bare TiN(100) versus amorphous Si3N4 with 4.3 NH2 and 4.3 NH per nm², initial uptake of tricarbonyl(trimethylenemethane)ruthenium after the inhibitor pyrrole (100 Pa; a full layer wherever it stays), precursor at 10 Pa | transition-state theory on rev-vdW-DF2//r2SCAN+rVV10 (no better than guessing on published processes) (remark: this method missed its lab check on sticking probabilities; first steps on ideal surfaces, not a film's selectivity; one patch of a glass that a learned potential made; the limits are for a further step that takes 1 s or no time; the slab has a lower form; this approach missed its lab check on selectivity; uptake on Si3N4 is rough; uptake on TiN(100) is rough) | lower limit of log10 of the uptake rate on TiN(100) over that on Si3N4 (150 °C) -17.1 | lower limit of log10 of the uptake rate on TiN(100) over that on Si3N4 (250 °C) -14.6 | lower limit of log10 of the uptake rate on TiN(100) over that on Si3N4 (350 °C) -12.6 | upper limit of log10 of the uptake rate on TiN(100) over that on Si3N4 (150 °C) -6.0 | upper limit of log10 of the uptake rate on TiN(100) over that on Si3N4 (250 °C) -3.9 | upper limit of log10 of the uptake rate on TiN(100) over that on Si3N4 (350 °C) -3.6